Simulation summary

r2SCAN+rVV10 run on amorphous SiO2 with 4.1 OH per nm², band of the O-H stretch of OH bonded to Hf (the lower in wavenumber of 2 such; one mode per cell) at the reacting site before the step O-H* + O-Hf(OH)3* → (O)2Hf(OH)2* + H2O (earlier: HfCl4 binds at O-H and loses Cl as HCl, then H2O replaces the grafted group's Cl with OH, releasing HCl (three times)), 1.5 nm² cell (remark: such values missed their lab check in r2SCAN+rVV10; one small patch, and a learned potential made the glass) finished: ω_harm = 3826 cm^-1, anharmonicity-corrected wavenumber (Morse model) = 3642 cm^-1, harmonic band position after H → D exchange = 2785 cm^-1
GGA-PBEsol run on otherwise H-covered Si(001)-2×1, band of the O-H stretch of OH bonded to Si (one mode per cell) at the reacting site after the step H2O(g) → OH* + H* (at the two atoms of one dimer (bare Si and bare Ge)), 2.4 nm² cell (remark: the product may have lower forms) finished: ω_harm = 3711 cm^-1
RPBE run on germanium, complex of a N substitutional and a N substitutional, at the measured lattice, charge 0, D3d symmetry, local vibrational mode: the highest of 3, shared by the defect's N and N, 2-fold degenerate (remark: the cell may be too small) finished: harmonic mode frequency ω (64-site supercell, Brillouin zone sampled at one point) = 570 cm^-1
r²SCAN run on cubic yttrium sesquioxide, complex of Si incorporated on the Y sublattice and the O vacancy, charge +1, C1 symmetry, local vibrational mode: the highest of 3 (remark: its lab check passed, but had no case like this) finished: harmonic vibrational wavenumber = 689 cm^-1, ω_harm (defect ²⁸Si → ³⁰Si) = 682 cm^-1
PBEsol at r2SCAN's lattice run on cuprite red copper oxide, complex of the Cu vacancy and an interstitial H atom, charge 0, C3v symmetry, local vibrational mode: the 3rd highest of 5, mostly of atoms other than the defect's H, in a phonon gap (remark: its lab check passed, but had no case like this; may depend on the cell's size and k-points) finished: harmonic vibrational wavenumber = 477 cm^-1
GGA-PBEsol run on bare Rh(111) surface, band of the bend of SiH bonded to three Rh (2 modes per cell) at the reacting site before the step SiH3* → SiH2* + H* (earlier: SiH4 dissociates at its bond to H), computational cell 1.0 nm² in area (remark: such values missed their lab check in r2SCAN+rVV10; two H had left the Si atom beforehand, which the equation doesn't show) finished: intensity-weighted band centre (harmonic) = 494 cm^-1
GGA-PBEsol run on a-InGaZnO4 with 6.9 surface OH sites per nm², band of the bend of OH bonded to Ga and Mo (one mode per cell) at the reacting site before the step O-H* + O-MoO2Cl* → (O)2MoO2* + HCl (earlier: MoO2Cl2 binds at O-H and loses Cl as HCl), computational cell 1.2 nm² in area (remark: such values missed their lab check in r2SCAN+rVV10; one small patch, and a learned potential made the glass) finished: ω_harm = 865 cm^-1
GGA-PBEsol run on β-Si3N4(0001) with 6.0 NH2 and 6.0 NH per nm², band of the free N-H stretch of hydrogen-bonded NH2 bonded to Hf and Si (one mode per cell) at the reacting site after the step N-H* + HfBr4 → N-HfBr3* + HBr, 1.5 nm² cell (remark: such values missed their lab check in r2SCAN+rVV10; the product may have lower forms) finished: ω_harm = 3332 cm^-1
RPBE at r2SCAN's lattice run on zircon (ZrSiO4), complex of the Si vacancy and an interstitial H atom, charge -3, C1 but nearly Cs symmetry, local vibrational mode: the only one, mainly a stretch of O-H finished: harmonic vibrational wavenumber = 3245 cm^-1
rev-vdW-DF2 run on bare Ru(0001), band of the symmetric Ru-C stretch of CH3 bonded to three Ru (one mode per cell) at the reacting site after the step SiMe3* → SiMe2* + Me* (earlier: SiMe3(NMe2) dissociates at its bond to NMe2), 1.0 nm² cell (remark: such values missed their lab check in r2SCAN+rVV10; the product may have lower forms) finished: ω_harm = 392 cm^-1
PBEsol at r2SCAN's lattice run on theta-Al2O3 (C2/m), Hf on Al's site next to interstitial H, charge 0, Cs symmetry, local vibrational mode: the 2nd highest of 3 finished: harmonic mode frequency ω (100-site supercell, Brillouin zone sampled at one point) = 1430 cm^-1
r²SCAN run on 2H-moly disulfide (P63/mmc, #194), complex of Ta incorporated on the Mo sublattice and an interstitial H atom, 2H polytype, at the measured lattice, charge 0, C2v symmetry, local vibrational mode: the 3rd highest of 4 finished: harmonic vibrational wavenumber = 718 cm^-1, harmonic LVM frequency ω after D-for-H substitution at the defect = 522 cm^-1
r2SCAN+rVV10 run on bare GaN(10-10), band of the Ga-N stretch of N bonded to three Ga and Hf (one mode per cell) at the reacting site after the step Hf(NMe2)4 → Hf(NMe2)3* + NMe2*, 1.0 nm² cell (remark: the product may have lower forms) finished: ω_harm = 538 cm^-1, harmonic band position after H → D exchange = 533 cm^-1
rev-vdW-DF2 run on NH2/H-terminated AlN(10-10) (one NH2 on each surface Al, one H on each surface N), band of the bend of NH bonded to Al and Hf (mixed with the antisymmetric Al-N stretch of NH bonded to three Al; the lower in wavenumber of 2 such; one mode per cell) at the reacting site after the step N-H* + Hf(NEtMe)4 → N-Hf(NEtMe)3* + HNEtMe, computational cell 0.9 nm² in area (remark: the product may have lower forms) finished: ω_harm = 676 cm^-1
rev-vdW-DF2 run on bare Mo(110) surface, band of the symmetric Mo-O stretch of O bonded to C and two Mo (mixed with the symmetric Mo-C stretch of C bonded to three Mo, O and W; one mode per cell) at the reacting site after the step W(CO)6 → W(CO)5* + CO*, computational cell 1.1 nm² in area (remark: such values missed their lab check in r2SCAN+rVV10; the product may have lower forms) finished: ω_harm = 395 cm^-1
r2SCAN+rVV10 run on bare Ir(111), band of the antisymmetric Ir-C stretch of CH2 bonded to two Ir (one mode per cell) at the reacting site after the step Me* → CH2* + H* (earlier: Me is adsorbed alone), 1.0 nm² cell (remark: such values missed their lab check in r2SCAN+rVV10; other bonds also changed, which the equation doesn't show; the product may have lower forms) finished: ω_harm = 390 cm^-1, harmonic band position after H → D exchange = 368 cm^-1
rev-vdW-DF2 run on a-HfO2 with 6.7 surface OH sites per nm², band of the bend of OH bonded to two Hf (the 2nd highest in wavenumber of 6 such; one mode per cell) at the reacting site before the step O-H* + O-HfCl3* → (O)2HfCl2* + HCl (earlier: HfCl4 binds at O-H and loses Cl as HCl), computational cell 1.2 nm² in area (remark: such values missed their lab check in r2SCAN+rVV10; one small patch, and a learned potential made the glass) finished: ω_harm = 905 cm^-1
RPBE at r2SCAN's lattice run on zinc telluride, complex of Al incorporated on the Zn sublattice and N incorporated on the Te sublattice, charge 0, C3v symmetry, local vibrational mode: the 2nd highest of 4 found about its light atoms, 2-fold degenerate (remark: further local modes may be missing) finished: harmonic mode frequency ω (64-site supercell, Brillouin zone sampled at one point) = 438 cm^-1
r²SCAN run on gallium monoarsenide, complex of Be incorporated on the Ga sublattice and N incorporated on the As sublattice, charge -1, C3v symmetry, local vibrational mode: the 4th highest of 4, 2-fold degenerate finished: harmonic vibrational wavenumber = 353 cm^-1, harmonic vibrational frequency with the defect's ¹⁴N replaced by ¹⁵N = 351 cm^-1
r²SCAN run on 3C-SiC (F-43m), interstitial C, 3C polytype, charge +2, D2d symmetry, local vibrational mode: the 2nd highest of 2, an asymmetric Si-C-Si stretch, degenerate, in a phonon gap (remark: its lab check passed, but had no case like this) finished: harmonic vibrational wavenumber = 711 cm^-1, harmonic LVM frequency (defect carbon as ¹³C instead of ¹²C) = 700 cm^-1
r2SCAN+rVV10 run on otherwise clean Si0.75Ge0.25(001)-2×1, band of the Si-H stretch of SiH bonded to three Si (one mode per cell) at the reacting site before the step H* + H* → H2(g) (at the two atoms of one dimer (Si-H and Si-H)), 2.4 nm² cell finished: ω_harm = 2169 cm^-1, anharmonicity-corrected wavenumber (Morse model) = 2090 cm^-1, harmonic band position after H → D exchange = 1561 cm^-1